Calculated properties

RbCmS2 (P63/mmc) / r2SCAN+rVV10 / quadrupole coupling size (S): 0.131 MHz / highest NQR line (S): 0.067 MHz
Mg$_{2}$Pd$_{2}$Zn (Immm, orthorhombic) / r2SCAN / quadrupole coupling size (Pd): 202 MHz / highest NQR line (Pd): 58.6 MHz / field gradient Vzz (Zn): 8.75 ×10²¹ V/m² / field gradient's asymmetry (Zn): 0.86 / quadrupole coupling size (Zn): 25.8 MHz / highest NQR line (Zn): 6.99 MHz
InUBr$_{6}$ (R$\bar{3}$, rhombohedral) / r2SCAN+U / quadrupole coupling size (Br): 105 MHz / highest NQR line (Br): 53.8 MHz
CaNi$_{2}$Zn$_{3}$ (P6/mmm, hexagonal) / r2SCAN / quadrupole coupling size (Ni): 9.63 MHz / highest NQR line (Ni): 4.81 MHz / field gradient Vzz (Zn): 7.08 ×10²¹ V/m² / field gradient's asymmetry (Zn): 0.44 / quadrupole coupling size (Zn): 20.9 MHz / highest NQR line (Zn): 6.05 MHz